Crystal	Symmetry	Method	Result
monoclinic MnRh4Zn5	C2/m	DFT-r2SCAN	number of electrons in occupied 3d states per Mn atom 5.5; DOS-weighted average of E − E_F over occupied Mn 3d states -2.90 eV; number of electrons in occupied 4d states per Rh atom 8.8; DOS-weighted average of E − E_F over occupied Rh 4d states -2.30 eV; number of electrons in occupied 3d states per Zn atom 10; DOS-weighted average of E − E_F over occupied Zn 3d states -7.22 eV
rhombohedral Li2Mg3Si2	R3m	DFT-r2SCAN	number of electrons in occupied 3p states per Si atom 4.5; mean energy of the filled silicon 3p states measured from the valence band edge -2.31 eV
NaInSeS	I212121	r2SCAN+rVV10	number of electrons in occupied 5s states per In atom 1.0; mean energy of the filled indium 5s states measured from the valence band edge -5.76 eV; number of electrons in occupied 5p states per In atom 1.6; number of electrons in occupied 4p states per Se atom 4.8; mean energy of the filled selenium 4p states measured from the valence band edge -1.43 eV; number of electrons in occupied 3p states per S atom 4.9
monoclinic BaCuInF7	C2/c	r2SCAN+U	number of electrons in occupied 5p states per Ba atom 5.9; mean energy of the filled barium 5p states measured from the valence band edge -8.84 eV; number of electrons in occupied 3d states per Cu atom 9.1; mean energy of the filled copper 3d states measured from the valence band edge -2.26 eV; number of electrons in occupied 5s states per In atom 0.4; mean energy of the filled indium 5s states measured from the valence band edge -5.01 eV
orthorhombic La3Ag4Al4	Immm	DFT-r2SCAN	number of electrons in occupied 3p states per Al atom 2.4; DOS-weighted average of E − E_F over occupied Al 3p states -1.92 eV
triclinic LuPS4	P-1	r2SCAN+rVV10	number of electrons in occupied 5d states per Lu atom 1.8; number of electrons in occupied 4f states per Lu atom 14; mean energy of the filled lutetium 4f states measured from the valence band edge -3.98 eV; number of electrons in occupied 3p states per P atom 2.8; number of electrons in occupied 3p states per S atom 4.5; mean energy of the filled sulfur 3p states measured from the valence band edge -2.33 eV
La6RuBi2	P-62m	r2SCAN+rVV10	number of electrons in occupied 5d states per La atom 2.2; DOS-weighted average of E − E_F over occupied La 5d states -1.62 eV; number of electrons in occupied 4f states per La atom 0.2; DOS-weighted average of E − E_F over occupied La 4f states -1.33 eV; number of electrons in occupied 4d states per Ru atom 7.4; DOS-weighted average of E − E_F over occupied Ru 4d states -1.96 eV
tetragonal CaIr2Al9	I41/amd	DFT-r2SCAN	number of electrons in occupied 5d states per Ir atom 8.2; DOS-weighted average of E − E_F over occupied Ir 5d states -3.81 eV; number of electrons in occupied 3p states per Al atom 2.3; DOS-weighted average of E − E_F over occupied Al 3p states -4.37 eV
orthorhombic Sc3Ga2Al	Cmmm	DFT-r2SCAN	number of electrons in occupied 3p states per Al atom 2.3; DOS-weighted average of E − E_F over occupied Al 3p states -2.87 eV
orthorhombic Mg2Zn3Ga4	Fmmm	DFT-r2SCAN	number of electrons in occupied 3d states per Zn atom 10; DOS-weighted average of E − E_F over occupied Zn 3d states -8.06 eV; number of electrons in occupied 4s states per Ga atom 1.4; DOS-weighted average of E − E_F over occupied Ga 4s states -5.97 eV; number of electrons in occupied 4p states per Ga atom 2.5; DOS-weighted average of E − E_F over occupied Ga 4p states -4.02 eV
trigonal AgPbBiBr6	P-31c	r2SCAN+rVV10	number of electrons in occupied 4d states per Ag atom 9.9; mean energy of the filled silver 4d states measured from the valence band edge -2.04 eV; number of electrons in occupied 6s states per Pb atom 2.0; mean energy of the filled lead 6s states measured from the valence band edge -7.02 eV; number of electrons in occupied 6p states per Pb atom 1.3; number of electrons in occupied 6s states per Bi atom 2.0
triclinic C20H17N3O3	P1	r2SCAN+rVV10	number of electrons in occupied 2p states per C atom 2.8; mean energy of the filled carbon 2p states measured from the valence band edge -4.67 eV; number of electrons in occupied 1s states per H atom 0.7; mean energy of the filled hydrogen 1s states measured from the valence band edge -5.68 eV; number of electrons in occupied 2p states per O atom 4.5; mean energy of the filled oxygen 2p states measured from the valence band edge -2.85 eV